First-principles data

rhombohedral MnCr2TiSe6 (space group R3), substitutional tin on the chromium site (SnCr) (site 1 of 2), 1 out of 6 by PET-OMat-S (machine-learned potential) => energy of substitution 0.7 eV